{"compound": "melt-quenched amorphous Lu2O3/La2O3/HfO2-doped ZrO2 (10.7 mol% Lu2O3, 7.7 mol% La2O3 and 5.9 mol% HfO2)", "method": "r²SCAN+rVV10", "remark": "a learned potential made the glass; this method failed its lab check; its conductivities tend to be low", "Allen-Feldman thermal conductivity at 100 K [W m⁻¹ K⁻¹]": 0.428, "Allen-Feldman thermal conductivity at 150 K [W m⁻¹ K⁻¹]": 0.597, "Allen-Feldman thermal conductivity at 200 K [W m⁻¹ K⁻¹]": 0.717, "Allen-Feldman thermal conductivity at 250 K [W m⁻¹ K⁻¹]": 0.800, "Allen-Feldman thermal conductivity at 400 K [W m⁻¹ K⁻¹]": 0.929, "Allen-Feldman thermal conductivity at 500 K [W m⁻¹ K⁻¹]": 0.967}
{"compound": "melt-quenched amorphous Si0.52H0.48 (2.115 g/cc)", "method": "r²SCAN+rVV10", "remark": "a learned potential made the glass; this method failed its lab check; its conductivities tend to be low", "Allen-Feldman thermal conductivity at 600 K [W m⁻¹ K⁻¹]": 0.663}
{"compound": "melt-quenched amorphous SiO2-MgO-P2O5 (23.5 mol% MgO and 11.7 mol% P2O5, balance SiO2)", "method": "r²SCAN+rVV10", "remark": "a learned potential made the glass; this method failed its lab check; its conductivities tend to be low", "Allen-Feldman thermal conductivity at 100 K [W m⁻¹ K⁻¹]": 0.432, "Allen-Feldman thermal conductivity at 150 K [W m⁻¹ K⁻¹]": 0.597, "Allen-Feldman thermal conductivity at 200 K [W m⁻¹ K⁻¹]": 0.710, "Allen-Feldman thermal conductivity at 250 K [W m⁻¹ K⁻¹]": 0.792, "Allen-Feldman thermal conductivity at 400 K [W m⁻¹ K⁻¹]": 0.935, "Allen-Feldman thermal conductivity at 500 K [W m⁻¹ K⁻¹]": 0.988}
{"compound": "amorphous Zn79Sn21 oxide", "method": "r²SCAN+rVV10", "remark": "a learned potential made the glass; this method failed its lab check; its conductivities tend to be low", "Allen-Feldman thermal conductivity at 600 K [W m⁻¹ K⁻¹]": 0.869}
{"compound": "melt-quenched amorphous SnO2-Ga2O3-ZnO (19 mol% Ga2O3 and 8.3 mol% ZnO, balance SnO2)", "method": "r²SCAN+rVV10", "remark": "a learned potential made the glass; this method failed its lab check; its conductivities tend to be low", "Allen-Feldman thermal conductivity at 100 K [W m⁻¹ K⁻¹]": 0.448, "Allen-Feldman thermal conductivity at 150 K [W m⁻¹ K⁻¹]": 0.606, "Allen-Feldman thermal conductivity at 200 K [W m⁻¹ K⁻¹]": 0.716, "Allen-Feldman thermal conductivity at 250 K [W m⁻¹ K⁻¹]": 0.794, "Allen-Feldman thermal conductivity at 400 K [W m⁻¹ K⁻¹]": 0.918, "Allen-Feldman thermal conductivity at 500 K [W m⁻¹ K⁻¹]": 0.955}
{"compound": "amorphous La46Hf36Si18 oxide", "method": "r²SCAN+rVV10", "remark": "a learned potential made the glass; this method failed its lab check; its conductivities tend to be low", "Allen-Feldman thermal conductivity at 600 K [W m⁻¹ K⁻¹]": 0.788}
{"compound": "melt-quenched amorphous Al0.69Si0.31O0.97N0.46", "method": "r²SCAN+rVV10", "remark": "a learned potential made the glass; this method failed its lab check; its conductivities tend to be low", "Allen-Feldman thermal conductivity at 100 K [W m⁻¹ K⁻¹]": 0.517, "Allen-Feldman thermal conductivity at 150 K [W m⁻¹ K⁻¹]": 0.823, "Allen-Feldman thermal conductivity at 200 K [W m⁻¹ K⁻¹]": 1.06, "Allen-Feldman thermal conductivity at 250 K [W m⁻¹ K⁻¹]": 1.23, "Allen-Feldman thermal conductivity at 400 K [W m⁻¹ K⁻¹]": 1.53, "Allen-Feldman thermal conductivity at 500 K [W m⁻¹ K⁻¹]": 1.63}
{"compound": "melt-quenched amorphous Al0.53Hf0.47O0.83N0.6", "method": "r²SCAN+rVV10", "remark": "a learned potential made the glass; this method failed its lab check; its conductivities tend to be low", "Allen-Feldman thermal conductivity at 100 K [W m⁻¹ K⁻¹]": 0.356, "Allen-Feldman thermal conductivity at 150 K [W m⁻¹ K⁻¹]": 0.521, "Allen-Feldman thermal conductivity at 200 K [W m⁻¹ K⁻¹]": 0.657, "Allen-Feldman thermal conductivity at 250 K [W m⁻¹ K⁻¹]": 0.761, "Allen-Feldman thermal conductivity at 400 K [W m⁻¹ K⁻¹]": 0.942, "Allen-Feldman thermal conductivity at 500 K [W m⁻¹ K⁻¹]": 1.00}
{"compound": "melt-quenched amorphous In2O3-SiO2-WO3 (17.1 mol% SiO2 and 12 mol% WO3, balance In2O3)", "method": "r²SCAN+rVV10", "remark": "a learned potential made the glass; this method failed its lab check; its conductivities tend to be low", "Allen-Feldman thermal conductivity at 600 K [W m⁻¹ K⁻¹]": 0.775}
{"compound": "melt-quenched amorphous ZrO2-Y2O3-Ta2O5 (19.5 mol% Y2O3 and 6.3 mol% Ta2O5, balance ZrO2)", "method": "r²SCAN+rVV10", "remark": "a learned potential made the glass; this method failed its lab check; its conductivities tend to be low", "Allen-Feldman thermal conductivity at 600 K [W m⁻¹ K⁻¹]": 1.12}
{"compound": "melt-quenched amorphous Si₂₅.₇Al₆.₃Mg₅.₅Ca₄.₆O₃₁.₈N₂₆.₁", "method": "r²SCAN+rVV10", "remark": "a learned potential made the glass; this method failed its lab check; its conductivities tend to be low", "Allen-Feldman thermal conductivity at 600 K [W m⁻¹ K⁻¹]": 1.32}
{"compound": "melt-quenched amorphous Zn0.61Sn0.39O1.39", "method": "r²SCAN+rVV10", "remark": "a learned potential made the glass; this method failed its lab check; its conductivities tend to be low", "Allen-Feldman thermal conductivity at 100 K [W m⁻¹ K⁻¹]": 0.461, "Allen-Feldman thermal conductivity at 150 K [W m⁻¹ K⁻¹]": 0.604, "Allen-Feldman thermal conductivity at 200 K [W m⁻¹ K⁻¹]": 0.701, "Allen-Feldman thermal conductivity at 250 K [W m⁻¹ K⁻¹]": 0.767, "Allen-Feldman thermal conductivity at 400 K [W m⁻¹ K⁻¹]": 0.868, "Allen-Feldman thermal conductivity at 500 K [W m⁻¹ K⁻¹]": 0.898}
{"compound": "melt-quenched amorphous Hf0.58Al0.42O1.61N0.12", "method": "r²SCAN+rVV10", "remark": "a learned potential made the glass; this method failed its lab check; its conductivities tend to be low", "Allen-Feldman thermal conductivity at 600 K [W m⁻¹ K⁻¹]": 1.04}
{"compound": "amorphous Si52N25C23 at 2.590 g/cm³", "method": "r²SCAN+rVV10", "remark": "a learned potential made the glass; this method failed its lab check; its conductivities tend to be low", "Allen-Feldman thermal conductivity at 600 K [W m⁻¹ K⁻¹]": 1.36}
{"compound": "amorphous Hf61La39 oxynitride with 39% N", "method": "r²SCAN+rVV10", "remark": "a learned potential made the glass; this method failed its lab check; its conductivities tend to be low", "Allen-Feldman thermal conductivity at 100 K [W m⁻¹ K⁻¹]": 0.411, "Allen-Feldman thermal conductivity at 150 K [W m⁻¹ K⁻¹]": 0.538, "Allen-Feldman thermal conductivity at 200 K [W m⁻¹ K⁻¹]": 0.632, "Allen-Feldman thermal conductivity at 250 K [W m⁻¹ K⁻¹]": 0.697, "Allen-Feldman thermal conductivity at 400 K [W m⁻¹ K⁻¹]": 0.800, "Allen-Feldman thermal conductivity at 500 K [W m⁻¹ K⁻¹]": 0.832}
{"compound": "melt-quenched amorphous SiO2-TiO2-SrO (25 mol% TiO2 and 9 mol% SrO, balance SiO2)", "method": "r²SCAN+rVV10", "remark": "a learned potential made the glass; this method failed its lab check; its conductivities tend to be low", "Allen-Feldman thermal conductivity at 100 K [W m⁻¹ K⁻¹]": 0.441, "Allen-Feldman thermal conductivity at 150 K [W m⁻¹ K⁻¹]": 0.600, "Allen-Feldman thermal conductivity at 200 K [W m⁻¹ K⁻¹]": 0.708, "Allen-Feldman thermal conductivity at 250 K [W m⁻¹ K⁻¹]": 0.786, "Allen-Feldman thermal conductivity at 400 K [W m⁻¹ K⁻¹]": 0.925, "Allen-Feldman thermal conductivity at 500 K [W m⁻¹ K⁻¹]": 0.976}